Task: estimate the PET-OMat-S (machine-learned potential) result for the (001) surface plane of dimolybdenum carbide (Mo₂C) (Pbcn) (7.8 Å film).
Answer: surface energy 2.92 J/m2

Q: What does PBEsol give for the (110) surface plane of L10 AuCu (P4/mmm) (4.0 Å film)?
A: The surface energy is 1.42 J/m2.

Task: estimate the PBEsol result for ordered CsBr₀.₅Cl₀.₅ (Fm3̄m).
Answer: mean electron mass 0.31 m_e

Q: What does HSE06 give for the (112̄0) surface plane of ordered Cs₀.₅Rb₀.₅Cl₀.₅I₀.₅ (R3m) (10.2 Å film)?
A: The electron affinity is 1.41 eV.

Task: estimate the r²SCAN result for a 2D form of NbWSe₄ (Cm) (1 layer).
Answer: work function 5.47 eV

Q: What does PET-OMAD-S (machine-learned potential) give for the (112̄0) surface plane of ordered Ga₀.₅Al₀.₅P (R3m) (11.7 Å film)?
A: The surface energy is 0.95 J/m2.

Task: estimate the WC result for a 2D form of ordered GeS₀.₅Se₀.₅ (P2₁/m) (3 layers).
Answer: electron affinity 3.69 eV

Task: estimate the PBEsol result for a neutral O monovacancy (V_O) (site 3 of 4) in LiNiP₂O₇ (C2) (33-atom cell, from the pure elements).
Answer: defect formation energy 1.70 eV